* fcc Rn: MGGAC (remark: doubtful) hole effective mass (harmonic mean over directions) 1.294 m_e
* Ag7Ni2 (space group Fmmm, No. 69): EAM (force field) θ_D from elastic constants 257.2 K
* ZrScRu (space group Pmmm, No. 47): r2SCAN mean density of states in a window of roughly ±0.4 eV centred on E_F 0.769 states/eV per atom
* LaSH (space group P-6m2, No. 187): LDA B_0 92 GPa
* Nb2Se5 (space group C2/m, No. 12): LDA mean density of states in a window of roughly ±0.4 eV centred on E_F 0.419 states/eV per atom
* Mn2Co4AlGe (space group P4/mmm), +1.5% uniaxial strain along [001]: PET-OMat-S (machine-learned potential) V/N 11.7 Å³ per atom
* Nb6Cu7 (space group R-3m, No. 166), on the lattice of Nb6Pt7: PBEsol mean density of states in a window of roughly ±0.4 eV centred on E_F 1.083 states/eV per atom, spin polarization ratio near the Fermi energy -3.08 %, largest atomic spin magnetic moment 0.356 μ_B
* Sr2RuAlO6 (space group Fm-3m, No. 225), -1% biaxial strain in the (001) plane: PBEsol+DMFT (remark: not the ground state) theoretical band gap 0.76 eV
* NaSrSbCl6 (space group P312): r2SCAN hole effective mass (harmonic mean over directions) 1.315 m_e, shear modulus (VRH average) 7.95 GPa, Young's modulus E in the Hill approximation 21.02 GPa, elastic stiffness constant C11 35.36 GPa, elastic stiffness constant C12 19.53 GPa
* LiZnSeH (space group R-3m): TASK CBM effective mass 0.47 m_e
* Pd3Zn (space group Imm2): r2SCAN (remark: doubtful: it includes the strain energy of another functional's geometry) heat of formation -0.32 eV per atom
* NiBr2 (space group Pa-3, No. 205): LDA (remark: not the ground state; doubtful) B_0 96 GPa; vs experiment: NiBr2 (R-3m): bulk modulus 26.8 GPa